DFT results

crystal, space group, method, total magnetic moment per atom [Bohr magnetons per atom]
orthorhombic La2CoRu2, Immm, r2SCAN, 0.57
hexagonal Am3Bi, P6_3/mmc, r2SCAN+rVV10, 5.57
monoclinic Gd(SO4)(OH), P2_1/c, r2SCAN, 0.00
trigonal copper(II) phosphate, P-3m1, r2SCAN, 0.23